(111)-oriented GaY3N surface [Pm-3m, No. 221], top layer a half-occupied layer of N, then Y3Ga / r2SCAN meta-GGA / surface energy γ: 1.52 J/m^2
(010)-oriented Pt5Ti3 surface [Ibam, No. 72], top layer a half-occupied layer of Pt, then a half-occupied layer of Pt and Ti / r2SCAN meta-GGA / surface energy γ: 2.24 J/m^2